Task: estimate the PET-OMat-S+D3(BJ) (machine-learned potential) result for a neutral In vacancy defect in ZB indium(III) arsenide (32-atom cell, In-rich).
Answer: defect formation energy 3.0 eV

Task: estimate the HSE06 result for a neutral Ag vacancy (next to 7 Ag and 3 Sb) in BaAg3Sb2 in P-1 (24-atom cell, from the pure elements) (remark: doubtful: it includes the strain energy of another functional's geometry).
Answer: defect formation energy 0.3 eV

Task: estimate the PBEsol result for neutral antisite Ga on the Pt sublattice (site 3 of 4) in GaPt$_{9}$Hf$_{2}$ in P4/mmm, no. 123 (24-atom cell, from the pure elements).
Answer: defect formation energy 1.2 eV

Q: What does r2SCAN+D3(BJ)-ATM give for neutral Li in an interstitial position in ZnHgCd$_{4}$S$_{6}$ in P3m1, no. 156 (36-atom cell, from the pure elements)?
A: The defect formation energy is -0.5 eV.

Q: What does HSE06 give for neutral interstitial Pt in Pt$_{3}$Y$_{8}$PSe$_{4}$ in R$\bar{3}$m, no. 166 (32-atom cell, from the pure elements) (remark: doubtful: it includes the strain energy of another functional's geometry)?
A: The defect formation energy is 0.6 eV.

Q: What does r2SCAN+SOC give for a neutral Hg vacancy defect in HgPd$_{5}$Se in P4/mmm, no. 123 (28-atom cell, from the pure elements)?
A: The defect formation energy is 2.3 eV.

Q: What does r2SCAN give for neutral Se on the Sn site (next to 2 S, 2 Se and 2 Te) in ordered SnS0.5Se0.5Te in C2/m (36-atom cell, from the pure elements)?
A: The defect formation energy is 1.9 eV.

Q: What does r2SCAN give for neutral antisite Sb on the Sc sublattice in Pd$_{6}$ScSb in P4/mmm, no. 123 (32-atom cell, from the pure elements)?
A: The defect formation energy is 2.0 eV.

Task: estimate the PBEsol result for a neutral Ir vacancy defect in Cu$_{2}$IrMg in P4/mmm, no. 123 (32-atom cell, from the pure elements).
Answer: defect formation energy 1.1 eV

Q: What does r2SCAN+D3(BJ) give for a neutral Se vacancy defect (site 2 of 7) in ordered InSe$_{0.875}$S$_{0.125}$ in P3m1, no. 156 (48-atom cell, from the pure elements)?
A: The defect formation energy is 2.7 eV.

Q: What does LDA give for a neutral Bi-on-Zr antisite (4-fold site) in Zr6SnBi2 in P31m (27-atom cell, from the pure elements) (remark: doubtful: it includes the strain energy of another functional's geometry)?
A: The defect formation energy is 1.9 eV.

Q: What does OFR2 give for a neutral Cr vacancy defect in CrZrB in P4/nmm, no. 129 (24-atom cell, from the pure elements)?
A: The defect formation energy is 2.9 eV.

Task: estimate the r2SCAN result for neutral H in an interstitial position in ordered Hf$_{0.6}$Ti$_{0.4}$N in I4/mmm, no. 139 (50-atom cell, from the pure elements).
Answer: defect formation energy 1.8 eV

Q: What does PBEsol give for a neutral Sb vacancy defect (next to 1 Al and 3 Ga) in Al$_{2}$Ga$_{2}$AsSb$_{3}$ in P3m1, no. 156 (32-atom cell, from the pure elements)?
A: The defect formation energy is 2.8 eV.

Q: What does MACE-MPA-0 (machine-learned potential) give for neutral antisite W on the Mo sublattice (site 1 of 2) in MoWS$_{2}$Te$_{2}$ in Pm, no. 6 (24-atom cell, from the pure elements) (remark: doubtful: it includes the strain energy of another functional's geometry)?
A: The defect formation energy is 0.3 eV.

Q: What does r2SCAN give for neutral Te on the Ga site in ordered In0.5Ga0.25Al0.25Te in I-42m (32-atom cell, from the pure elements)?
A: The defect formation energy is 2.7 eV.

Task: estimate the PBEsol result for a neutral Ca interstitial in Ca9In4N in P-1 (28-atom cell, from the pure elements).
Answer: defect formation energy 1.2 eV

Task: estimate the LDA result for a neutral Mg vacancy in MgScGa in P31m (27-atom cell, from the pure elements) (remark: doubtful: it includes the strain energy of another functional's geometry).
Answer: defect formation energy 1.8 eV

Task: estimate the r2SCAN result for a neutral Sn vacancy defect in SnVS$_{3}$Te in P3m1, no. 156 (24-atom cell, from the pure elements) (remark: doubtful: it includes the strain energy of another functional's geometry).
Answer: defect formation energy 5.4 eV

Q: What does r2SCAN give for a neutral Al-on-Mg antisite (next to 2 Cu and 10 Mg) in Mg14CuAl in P-6m2 (48-atom cell, from the pure elements) (remark: doubtful: a reported test of magnetic order or of stability may not show what is said of it)?
A: The defect formation energy is 0.1 eV.

Q: What does r2SCAN give for a neutral Y vacancy defect (site 1 of 3) in Ag$_{4}$Y$_{3}$Mg in P4/mmm, no. 123 (32-atom cell, from the pure elements)?
A: The defect formation energy is 1.8 eV.

Task: estimate the PET-OMat-S (machine-learned potential) result for a neutral Xe interstitial in tetragonal GeS2 in I-42d (30-atom cell, Ge-rich).
Answer: defect formation energy 2.8 eV

Task: estimate the PET-OMAD-S (machine-learned potential) result for neutral C in an interstitial position in ScCaSe$_{2}$ in P4/nmm, no. 129 (32-atom cell, from the pure elements).
Answer: defect formation energy 2.5 eV

Q: What does PET-OMat-S+D3(BJ) (machine-learned potential) give for a neutral S interstitial in SrS2 in C2/c (24-atom cell, Sr-rich)?
A: The defect formation energy is 3.2 eV.

Q: What does r2SCAN give for a neutral Cu vacancy defect (site 1 of 2) in Cu$_{3}$Y$_{2}$Si in Fmmm, no. 69 (36-atom cell, from the pure elements)?
A: The defect formation energy is 1.0 eV.

Task: estimate the r2SCAN result for a neutral Ti vacancy defect in WTi$_{2}$Si$_{2}$ in P4/mbm, no. 127 (30-atom cell, from the pure elements).
Answer: defect formation energy 3.7 eV

Q: What does r2SCAN give for neutral antisite In on the Pd sublattice (site 3 of 5) in InPd$_{14}$Zr in P4/mmm, no. 123 (32-atom cell, from the pure elements)?
A: The defect formation energy is -1.8 eV.

Task: estimate the r2SCAN result for a neutral Sc interstitial in Sc6GeSe2S3 in C2/m (36-atom cell, from the pure elements).
Answer: defect formation energy 4.6 eV

Task: estimate the LDA result for neutral O in an interstitial position in PdLiH in P4/mmm, no. 123 (48-atom cell, from the pure elements) (remark: doubtful: it includes the strain energy of another functional's geometry).
Answer: defect formation energy -2.7 eV

Q: What does rVV10 give for neutral O in an interstitial position in Pt$_{2}$TaS$_{3}$Se$_{3}$ in P3m1, no. 156 (36-atom cell, from the pure elements)?
A: The defect formation energy is -1.3 eV.

Q: What does SCAN+rVV10 give for a neutral Ta vacancy defect (4-fold site) in GaTa$_{5}$Si$_{2}$ in I4/mcm, no. 140 (32-atom cell, from the pure elements) (remark: doubtful: it includes the strain energy of another functional's geometry)?
A: The defect formation energy is 3.8 eV.

Task: estimate the PBEsol result for a neutral Sn vacancy defect (8-fold site) in Sn$_{2}$HfSiO$_{8}$ in I$\bar{4}$m2, no. 119 (48-atom cell, from the pure elements).
Answer: defect formation energy 11.6 eV